First-principles data

Compound & Symmetry & Theory & Remark & Energy of H2O's fragments side by side in r2SCAN [eV] \\
\hline
TiWNi6 (001) & Pmm2 & r²SCAN & on the first side of (001), O next to Ni and Ti, H to Ni & -1.86 \\